With SCAN, we obtain for BaAlInPo4 (space group P4_222) (remark: doubtful: it includes the strain energy of another functional's geometry) an E − E(I222 ordering) of 2.149 meV atom⁻¹. With rev-vdW-DF2, we obtain for Nb3TeI7 (space group P3m1) (+1.6% [11-20] uniaxial strain) a mean atomic volume of 32 Å3/atom.